ωB97M-V//r2SCAN+rVV10 run on a-SiO2 with a surface OH coverage of 4.1 per nm², reaction [C2H5O]* + MoO2Cl2 → Cl* + [C2H5O]MoO2Cl at a full inhibitor layer of ethanol (bound by EtOH + OH* → C2H5O* + H2O; 3.4 per nm²), 1.45 nm² cell (remark: not checked against measurements; an unconfirmed saddle; one patch of a glass that a learned potential made; the slab has a lower form) finished: transition-state energy relative to the separated reactants = 0.52 eV, E_a from the adsorbed state = 1.14 eV